compound; symmetry; case; functional; remark; result
Nb4W3; #166; -; r²SCAN+SOC; -; calculated band gap 0.00 eV
Cu2GaZr (110) surface; #225; 6.5 Å thick; r²SCAN+SOC; -; surface energy 1.72 J/m²
Mg2Ge; P31m; neutral Ge vacancy (site 2 of 2), 27-atom cell, Ge-rich; SCAN; doubtful: it includes the strain energy of another functional's geometry; defect formation energy 1.54 eV
ilmenite-type zinc metatitanate; #148; vanadium substituting for zinc, 12.5% V-doped; DFT (LDA); -; "net spin moment of the cell 3 μB; largest spin moment on one atom 2.579 μB"
CuAlSTe; Cc; -; DFT-HSE06; -; calculated band gap 2.55 eV
sodium nickel dioxide (010) surface; #14; 4.5 Å thick; PBEsol+U+SOC; -; net moment 0.25 μB per atom
As2FeO6Sr2; #12; neutral oxygen vacancy defect (3-fold site), periodic cell with 33 atoms; DFT-r2SCAN; doubtful; calculated widest gap near the Fermi level 0.781 eV
Al2Cu3Y; #63; lanthanum substituting for yttrium, 1 out of 4; DFT-r2SCAN; -; substitution energy -0.13 eV
NiO10Te2V2; #2; -; DFT-r2SCAN; -; largest spin moment on one atom 1.638 μB
Ga4O7Sr; #15; zinc substituting for gallium (site 1 of 2), 1 out of 8; DFT-HSE06; -; "calculated widest gap near the Fermi level 2.699 eV; calculated gap between filled and empty levels 0.690 eV; net spin moment of the cell 1 μB; largest spin moment on one atom 0.650 μB"
HfZr2Se3TeS2; Cm; -; rev-vdW-DF2; -; volume 25.1 Å³ per atom
MoPd6Al; P4/mmm; neutral Al vacancy, 32-atom cell; OFR2; -; "density of states within about 0.4 eV of the Fermi level 0.638 states/eV per atom; spin polarisation near the Fermi level 9.77 %; net spin moment of the cell 1.409 μB; largest spin moment on one atom 0.382 μB"
HfZrTi2As2; I4mm; neutral Ti-on-Zr antisite, 30-atom cell; DFT-r2SCAN; -; "mean outward shift of the defect site's first shell of neighbours -0.048 Å; largest shift of a host atom 0.049 Å"
Lu5ScIrO12; P1; -; DFT-PBEsol; -; volume 12.4 Å³ per atom
Bi2Ca3Sb (10-10) surface; #193; 7.2 Å thick; vdW-DF-cx; doubtful: it includes the strain energy of another functional's geometry; surface energy 0.77 J/m²
BaCoO5Ru (110) surface; #15; 10.4 Å thick; DFT-r2SCAN; doubtful; surface energy 0.63 J/m²
AsPd2Te (11-20) surface; #187; 4.0 Å thick; optB86b-vdW; doubtful; work function 4.72 eV
CoTa2; #140; tin substituting for cobalt, 1 out of 8; DFT-HSE06; -; substitution energy 0.66 eV
CV3; -; (100) film, film thickness ~8 Å; DFT-r2SCAN; -; net moment 0.23 μB per atom
In2Pd9Sb; #123; silver substituting for indium, 1 out of 8; DFT-HSE06; doubtful; substitution energy 2.26 eV
As2Cu4La2P; #20; -; DFT-PBEsol; -; energy of formation -0.62 eV per atom
AlMnSi; #62; neutral silicon antisite on the manganese site, supercell size: 24 atoms, reference: pure elements; revTPSS; doubtful: it includes the strain energy of another functional's geometry; defect formation energy 4.35 eV
ordered Ga0.625Al0.375As0.5Sb0.5; #8; -; DFT-r2SCAN; -; "calculated widest gap near the Fermi level 0.425 eV; calculated gap between filled and empty levels 0.425 eV"
ordered In0.8Al0.2P0.2As0.8 (100) surface; #119; 6.3 Å thick; DFT-HSE06; -; electron affinity 4.46 eV